First-principles data

We ran PET-OMat-S (machine-learned potential) on the (111) L12 GaFe3 surface in Pm-3m (8.4-Å-thick slab) and found that its E_surf is 1.81 J/m2.
When the (100) IrLaGe3 surface in I4mm (4.5-Å-thick slab) is calculated with DFT-PBE, the E_surf is 0.99 J/m2.
When the (100) FeTiB2 surface in Pmn21 (6.0-Å-thick slab) is calculated with PET-OMat-S (machine-learned potential) (remark: not the ground state), the E_surf is 3.01 J/m2.
When the (100) ordered Mg0.5Zn0.5O surface in Pmmn (6.1-Å-thick slab) is calculated with MACE-MPA-0 (machine-learned potential) (remark: doubtful: the cells may differ in a second way, such as a distortion that only some of them made, so their differences needn't come from the stated change), the E_surf is 0.97 J/m2.